At the mBEEF level, orthorhombic Ti3NSe (110) [Cmcm, no. 63] (6.1 Å thick film) shows a workfunction of 3.67 eV.
At the WC level, tetragonal LaCuIn3 (100) [I4mm, no. 107] (4.5 Å thick film) shows a workfunction of 3.83 eV.
According to DFT-LDA, hexagonal IrAl6Si2 (10-10) [P-62m, no. 189] (5.8 Å thick film) has a workfunction of 4.30 eV.
According to r2SCAN+rVV10, monoclinic Ta2RuSi2 (100) [C2/m, no. 12] (8.6 Å thick film) has a workfunction of 4.30 eV.
According to r2SCAN meta-GGA, the (110) surface of Ag3Al7 [C2/m] (11.5 Å film) has a workfunction of 4.09 eV.
According to TASK, Sb substituting for Ti in a sheet of Hf2TiSe6 (1 in 4) has a workfunction of 5.82 eV.
At the HSE06 hybrid DFT level, tetragonal FePt2Ni (100) [I-4m2, no. 119] (9.3 Å thick film) shows a workfunction of 4.65 eV.
According to HSE12s, orthorhombic BaMgAg (001) [Pnma, no. 62] (13.5 Å thick film) has a workfunction of 2.27 eV.